Simulation summary

Formula; Space group; System; Method; Mean atomic volume [A^3/atom]
strontium calcium gold arsenide SrCaAu4As4; C2/m, #12; -; DFT-PBEsol; 21.2
Ga2NAs; R3m, #160; under uniaxial strain of +0.75% in the [1-100] direction; MACE-MPA-0 (machine-learned potential); 17.4